Computed values

According to DFT (r2SCAN), bcc molybdenum(110) surface has an oxygen adsorption energy calculated with the r²SCAN functional of -1.87 eV, a carbon adsorption energy calculated with the r²SCAN functional of 1.18 eV and an E_ads(C) − E_ads(O) (r2SCAN) of 3.05 eV. At the DFT (r2SCAN) level, half-Heusler HfCoBi(110) surface shows an oxygen adsorption energy calculated with the r²SCAN functional of -2.412 eV. At the DFT (r2SCAN) level, TaMo3Ga2C2(10-10) surface (P3m1) shows an oxygen adsorption energy calculated with the r²SCAN functional of -1.87 eV, a nitrogen adsorption energy calculated with the r²SCAN functional of -1.65 eV and an E_ads(N) − E_ads(O) (r2SCAN) of 0.224 eV. At the DFT (r2SCAN) level, MgFeIr(101) surface (Imma) shows an oxygen adsorption energy calculated with the r²SCAN functional of -1.00 eV, a nitrogen adsorption energy calculated with the r²SCAN functional of 0.06 eV and an E_ads(N) − E_ads(O) (r2SCAN) of 1.058 eV. According to DFT (r2SCAN), the (0001) surface of La2NBr (P63/mmc) has an oxygen adsorption energy calculated with the r²SCAN functional of -3.06 eV. According to DFT (r2SCAN), BiPd2Te3(0001) surface (P-3m1) has an oxygen adsorption energy calculated with the r²SCAN functional of 1.58 eV, a ΔE_ads(CO) at the r²SCAN level of -0.06 eV and a r2SCAN adsorption energy of O relative to that of CO of 1.644 eV. According to DFT (r2SCAN), the (001) surface of LaScIr (P4/nmm) has an oxygen adsorption energy calculated with the r²SCAN functional of -2.02 eV, a nitrogen adsorption energy calculated with the r²SCAN functional of -1.73 eV and an E_ads(N) − E_ads(O) (r2SCAN) of 0.288 eV. According to DFT (r2SCAN), the (110) surface of MnCo3 (Fm-3m) has an oxygen adsorption energy calculated with the r²SCAN functional of -0.913 eV. According to DFT (r2SCAN), the (0001) surface of Pt2Se3 (R-3m) has an oxygen adsorption energy calculated with the r²SCAN functional of 2.52 eV, a ΔE_ads(CO) at the r²SCAN level of -0.03 eV and a r2SCAN adsorption energy of O relative to that of CO of 2.547 eV. At the DFT (r2SCAN) level, the (104) surface of Fe3CoAl4 (P4/mmm) shows an oxygen adsorption energy calculated with the r²SCAN functional of -1.51 eV, a carbon adsorption energy calculated with the r²SCAN functional of 1.89 eV and an E_ads(C) − E_ads(O) (r2SCAN) of 3.403 eV. At the DFT (r2SCAN) level, BaPd5(11-21) surface (P6/mmm) (slab: large) shows an oxygen adsorption energy calculated with the r²SCAN functional of 0.40 eV. According to DFT (r2SCAN), Pd7SnSb2(010) surface (P2_1/m) (slab: large) has an oxygen adsorption energy calculated with the r²SCAN functional of 1.366 eV, a ΔE_ads(OOH) at the r²SCAN level of 3.68 eV and a r2SCAN adsorption energy of O relative to that of OOH of -2.32 eV. At the DFT (r2SCAN) level, gamma-molybdenum monocarbide(10-10) surface shows an oxygen adsorption energy calculated with the r²SCAN functional of -1.29 eV, a nitrogen adsorption energy calculated with the r²SCAN functional of -1.49 eV and an E_ads(N) − E_ads(O) (r2SCAN) of -0.201 eV. According to DFT (r2SCAN), the (001) surface of Hf3Fe2Si3 (Cmcm) (slab: large) has an oxygen adsorption energy calculated with the r²SCAN functional of -2.846 eV. According to DFT (r2SCAN), V6AuAl(100) surface (Pm-3) (slab: large) has an oxygen adsorption energy calculated with the r²SCAN functional of -3.047 eV. At the DFT (r2SCAN) level, the (010) surface of Hf5Ge4 (Pnma) shows an oxygen adsorption energy calculated with the r²SCAN functional of -2.905 eV.